First-principles data

ordered ZnS$_{0.4}$Te$_{0.6}$ (space group I$\bar{4}$m2, No. 119), gallium replacing zinc ($\mathrm{Ga_{Zn}}$) (next to 4 S), 1-in-15 replacement / SevenNet-l3i5 (machine-learned potential) / substitution energy E$_{sub}$ 0.53 eV
Lu$_2$Sn$_2$O$_7$ (space group Fd$\bar{3}$m, No. 227), strontium replacing lutetium ($\mathrm{Sr_{Lu}}$), 1-in-8 replacement / HSE (remark: doubtful: it includes the strain energy of another functional's geometry) / substitution energy E$_{sub}$ 4.88 eV
Pt$_4$NiCu$_5$ (space group C2/m, No. 12) / GGA-PBEsol / cell length a 13.41 Å / b-axis length 3.767 Å / cell parameter along the c axis 5.229 Å / density ρ 14.96 g/cm³ / mean distance to the closest neighbouring atom 2.566 Å / conventional-cell β 103.7 °
Ba$_8$La (space group I4/mmm, No. 139) / WC (remark: doubtful: it includes the strain energy of another functional's geometry) / heat of formation 0.24 eV atom⁻¹